DFT results

bare Co(0001) slab, surface Co atom (bonded to H and 9 Co; level with the adsorbate-free surface's top heavy atom; one of 4 alike) beside the adsorbed product of the step SiH3* → SiH2* + H* (earlier: SiH4 dissociates at its bond to H), 1.19 nm⁻² coverage; r2SCAN+rVV10 (remark: the product may have lower forms); Co-H bond distance 1.78 Å; length of the shortest cobalt–cobalt bond 2.41 Å; upper end of the Co–Co bond-length range 2.48 Å